formula & space group & theory & remark & highest-frequency Γ mode without LO–TO splitting [cm^-1] \\
\hline
HfTaSe$_2$Te$_2$ & P2/m, No. 10 & rev-vdW-DF2 & without LO-TO splitting & 217 \\
AuIn$_3$Sb$_2$Te$_2$ & P$\bar{4}$m2, No. 115 & PBEsol & without LO-TO splitting & 176 \\